monoclinic Pd8NbTi2 (C2/m) by r²SCAN → separation of the closest pair of atoms 2.596 Å
monoclinic Fe13Si2 (C2/m) by PBEsol → separation of the closest pair of atoms 2.382 Å
monoclinic Au2Pd8Te (C2/m) by r²SCAN → separation of the closest pair of atoms 2.726 Å
monoclinic Sn4Pd2La3 (C2/m) by r²SCAN → separation of the closest pair of atoms 2.712 Å
monoclinic Zn2Ag2Au3 (C2/m) by r²SCAN → separation of the closest pair of atoms 2.735 Å
monoclinic La6SbTe3S2 (C2/m) by r²SCAN → separation of the closest pair of atoms 2.984 Å
alpha-OsP4 by HSE06 → separation of the closest pair of atoms 2.167 Å
NbCrTe5 (P21/m) by PBEsol → separation of the closest pair of atoms 2.670 Å
monoclinic InLa8Mg2 (C2/m) by r²SCAN → separation of the closest pair of atoms 3.348 Å
monoclinic In2CuPd8 (C2/m) by r²SCAN → separation of the closest pair of atoms 2.619 Å
monoclinic MoTi4 (P21/m) by r²SCAN → separation of the closest pair of atoms 2.674 Å
monoclinic V2Se3 (Cm) by PBEsol → separation of the closest pair of atoms 2.388 Å
SrTeO4 (P2/c) by HSE06 → separation of the closest pair of atoms 1.833 Å
monoclinic In5Rh2 (C2/m) by r²SCAN → separation of the closest pair of atoms 2.667 Å
monoclinic V2Ti2C3 (C2/m) by PBEsol → separation of the closest pair of atoms 1.991 Å
Ni4Au2Si7 (C2/m) by r²SCAN → separation of the closest pair of atoms 2.252 Å